First-principles data

Q: What does the study of doping limits (r²SCAN, against HSE06's band edges) give for Ga4SiSb2Te (I-42m)?
A: The n-type dopability limit below the conduction-band minimum (CBM) is 0.61 eV and the p-type doping limit relative to the valence band maximum is 0.18 eV.

Q: What does the study of doping limits (r²SCAN, against HSE06's band edges) give for ilmenite sodium bismuthate (R-3)?
A: The n-type dopability limit below the conduction-band minimum (CBM) is -1.53 eV and the p-type doping limit relative to the valence band maximum is 2.00 eV.